Calculations on CH₃CH₂I on the hfac-covered Ru(0001) surface (1.3 hfac nm⁻²) (1.59 nm² cell, hfac: hexafluoroacetylacetonate) with optB88-vdW//rev-vdW-DF2 (remark: the same calculation in rev-vdW-DF2 missed its lab check on clean surfaces; the clean surface's cell may differ in width) yield an adsorption energy relative to that on the clean surface (positive = destabilized) of -0.36 eV.